According to r2SCAN+U, GaMo7Si15AsO48 (P1) (remark: the magnetic order is undecided) has a maximum atomic magnetic moment μ_max of 1.05 Bohr magnetons, a μ0M of 0.03 T and an energy by which FM order is favored over the best competing order of -9 meV per magnetic atom.
According to r2SCANh, CrRu15GaGe15 (R3) has a maximum atomic magnetic moment μ_max of 3.10 Bohr magnetons and a μ0M of 0.00 T.
According to r2SCAN+U+rVV10, Cu15Al16Si4O40 (Cm) (remark: the magnetic order is undecided) has a maximum atomic magnetic moment μ_max of 0.17 Bohr magnetons, a μ0M of 0.01 T, an abs(P(EF)) of 100 % and an energy by which FM order is favored over the best competing order of 0.0 meV per magnetic atom.
According to r2SCAN+rVV10, CsSc2As2 (I4/mmm) (remark: the magnetic order is undecided) has a maximum atomic magnetic moment μ_max of 0.28 Bohr magnetons, a μ0M of 0.00 T, an abs(P(EF)) of 0.00 % and an energy by which FM order is favored over the best competing order of -3 meV per magnetic atom.
According to r2SCAN meta-GGA, CePd3S4 (Pm-3n) (remark: the magnetic order is undecided) has a maximum atomic magnetic moment μ_max of 0.86 Bohr magnetons, a μ0M of 0.00 T, an abs(P(EF)) of 0.00 % and an energy by which FM order is favored over the best competing order of -1 meV per magnetic atom.
According to r2SCAN+U, Sr8Cu4(NO4)(AsO4)7 (Pm) has a maximum atomic magnetic moment μ_max of 0.71 Bohr magnetons, a μ0M of 0.00 T and an energy by which FM order is favored over the best competing order of -10 meV per magnetic atom.
At the r2SCAN meta-GGA level, Ni6Cu12O (P21/m) (remark: the magnetic order is undecided) shows a maximum atomic magnetic moment μ_max of 0.83 Bohr magnetons, a μ0M of 0.22 T, an abs(P(EF)) of 40 % and an energy by which FM order is favored over the best competing order of 0.0 meV per magnetic atom.
According to r2SCAN meta-GGA, Sc2ZrN (P63/mmc) has a maximum atomic magnetic moment μ_max of 0.15 Bohr magnetons, a μ0M of 0.00 T, an abs(P(EF)) of 0.00 % and an energy by which FM order is favored over the best competing order of -14 meV per magnetic atom.
At the r2SCAN+rVV10 level, Zr8TiNbZn2Sb4 (P42/mcm) shows a maximum atomic magnetic moment μ_max of 0.55 Bohr magnetons, a μ0M of 0.01 T, an abs(P(EF)) of 5 % and an energy by which FM order is favored over the best competing order of 15 meV per magnetic atom.
According to r2SCAN meta-GGA, Fe9Te8 (P4mm) (remark: the magnetic order is undecided) has a maximum atomic magnetic moment μ_max of 3.15 Bohr magnetons, a μ0M of 0.00 T, an abs(P(EF)) of 0.00 % and an energy by which FM order is favored over the best competing order of -111 meV per magnetic atom. As measured, Fe1.125Te (alloy, P4/nmm) has an ordered moment of 2.07 μB (for Fe, average per Fe, neutron diffraction).
At the r2SCANh level, Ba7CrNb16O48 (Pm) (remark: the magnetic order is undecided) shows a maximum atomic magnetic moment μ_max of 3.02 Bohr magnetons and a μ0M of 0.05 T.
According to r2SCAN meta-GGA, TiWPd6 (P63/mmc) has a maximum atomic magnetic moment μ_max of 0.25 Bohr magnetons, a μ0M of 0.00 T and an abs(P(EF)) of 31 %.
According to r2SCAN meta-GGA, Mg4CoIr6P6 (Im-3m) (remark: the magnetic order is undecided) has a maximum atomic magnetic moment μ_max of 1.45 Bohr magnetons, a μ0M of 0.07 T and an abs(P(EF)) of 14 %.
At the r2SCAN meta-GGA level, CuV4S8 (F-43m) shows a maximum atomic magnetic moment μ_max of 1.29 Bohr magnetons, a μ0M of 0.27 T, an abs(P(EF)) of 81 % and an energy by which FM order is favored over the best competing order of 5 meV per magnetic atom.
At the r2SCAN meta-GGA level, C15 ZrZn2 shows a maximum atomic magnetic moment μ_max of 0.70 Bohr magnetons, a μ0M of 0.26 T, an abs(P(EF)) of 12 % and an energy by which FM order is favored over the best competing order of 51 meV per magnetic atom. In experiments on it, the saturation magnetisation is 0.04 T.
At the r2SCAN meta-GGA level, strontium manganite (SrMnO3) (Pm-3m) shows a maximum atomic magnetic moment μ_max of 2.39 Bohr magnetons, a μ0M of 0.00 T and an energy by which FM order is favored over the best competing order of -107 meV per magnetic atom. In the lab, SrMnO3 (Pm-3m) shows an ordered moment of 2.6 μB (cubic perovskite, for Mn).